Zn5S4Se [R3m] (-2.25% uniaxial strain along [11-20], other dimensions held) was studied in PBE+D3(BJ), where its electron effective mass equals 0.16 electron masses.
Within PBEsol, a sheet of GaTe (+1% uniaxial strain in its plane, at right angles to a shortest lattice vector) is found to have an electron effective mass of 0.27 electron masses.
Within r2SCAN, PbMg2SeTe2 [Imm2] is found to have an electron effective mass of 0.57 electron masses.
A sheet of SbNbC2 (-1.2% uniaxial strain in its plane, at right angles to a shortest lattice vector) was studied in PBE, where its electron effective mass equals 0.25 electron masses.
Within WC, SnSi3O8 [C2/m] (under biaxial strain of +0.5% in the (100) plane) is found to have an electron effective mass of 0.37 electron masses.
Within SCAN, YGaN2 [R-3m] is found to have an electron effective mass of 0.43 electron masses.
GaAlN2 [Pmc21] (-2% uniaxial strain along [010]) was studied in r2SCAN, where its electron effective mass equals 0.26 electron masses.
Ga2BP3 [Imm2] was studied in r2SCAN, where its electron effective mass equals 0.34 electron masses.
AuBiSbCl [R3m] (pressurized to 1 GPa) was studied in SCAN, where its electron effective mass equals 0.27 electron masses.
KScTi2O6 [I-42m] was studied in PBE, where its electron effective mass equals 1.26 electron masses.
cubic perovskite potassium nickel trifluoride (+2.4% uniaxial deformation along [110]) was studied in PBE+U (remark: doubtful), where its electron effective mass equals 2.31 electron masses.
h-boron nitride [P6_3/mmc] (pressurized to 3 GPa) was studied in LDA, where its electron effective mass equals 0.41 electron masses.
Within RPBE, beryllia [P4_2/mnm] is found to have an electron effective mass of 0.59 electron masses.
W4S7Se [Cm] was studied in PBE (remark: doubtful), where its electron effective mass equals 0.49 electron masses.
Within r2SCAN, scandium(III) oxide [C2/m] (-3.6% uniaxial deformation along [001]) is found to have an electron effective mass of 3.23 electron masses.
Sr2ZrSnO6 [I4/m] was studied in PBEsol, where its electron effective mass equals 0.50 electron masses.